## Lu2GeSiO7 in #6
BLYP results
remark: doubtful
hole effective mass (harmonic mean over directions): 4.509 m_0

## In2AlAs2Sb in Imm2
r²SCAN+rVV10 results
hole effective mass (harmonic mean over directions): 0.093 m_0

## ordered Hf0.25Zr0.75S2 in #121
GGA-PBEsol results
hole effective mass (harmonic mean over directions): 0.446 m_0

## MgZn4O5 in I-4m2, at 2.5 GPa
SCAN results
hole effective mass (harmonic mean over directions): 0.758 m_0

## calcite-type GaBO3, (10-10) biaxial strain, ε = +3%
GGA-PBEsol results
remark: doubtful
hole effective mass (harmonic mean over directions): 1.587 m_0

## ordered Sn0.2Si0.8C in #160, +1.6% [0001] uniaxial strain, lateral dimensions fixed
GFN1-xTB (tight binding) results
hole effective mass (harmonic mean over directions): 1.132 m_0
total energy per atom referenced to zero strain: 3.835 meV per atom
uniaxial stress σ (positive in tension): 6.516 GPa

## ordered Ga0.125Al0.875As0.5Sb0.5 in #8, +3% biaxial (100) strain at constant perpendicular cell length
MS2 results
hole effective mass (harmonic mean over directions): 0.224 m_0

## ordered CuIn0.75Ga0.25O2 in #164
GGA-PBEsol results
remark: doubtful
hole effective mass (harmonic mean over directions): 2.721 m_0

## α-GeTe in #160, (11-20) biaxial strain, ε = +1.6%
DFT-LDA results
remark: doubtful: the gap is so narrow that the bands may be inverted
hole effective mass (harmonic mean over directions): 0.146 m_0
observed: GeTe (R3m): hole mass 0.3 m_e (2e+20 carriers per cm³, density-of-states)

## Pb3SnI8 in P3m1
r²SCAN results
remark: doubtful
hole effective mass (harmonic mean over directions): 2.029 m_0

## Ge2Si in #74, +2.25% shear, axes [001] and [100]
rev-vdW-DF2 results
remark: doubtful: the gap is so narrow that the bands may be inverted
hole effective mass (harmonic mean over directions): 0.081 m_0

## ordered Ge2.5Si0.5N4 in #82
GGA-PBE results
remark: doubtful
hole effective mass (harmonic mean over directions): 1.489 m_0

## HfSn3O8 in #25
GGA-PBE results
remark: doubtful
hole effective mass (harmonic mean over directions): 2.342 m_0

## ordered In0.5Sc0.5N in #156, -1% [1-100] uniaxial strain
rev-vdW-DF2 results
remark: doubtful
hole effective mass (harmonic mean over directions): 0.509 m_0

## GaAl2P3 in #119, (100) biaxial strain, ε = -2%
GGA-PBEsol results
hole effective mass (harmonic mean over directions): 0.315 m_0
total energy per atom referenced to zero strain: 9.325 meV per atom
half-trace of the in-plane stress tensor (compression negative): -3.646 GPa

## Pb2BiNbO6 in #38
r²SCAN results
hole effective mass (harmonic mean over directions): 0.664 m_0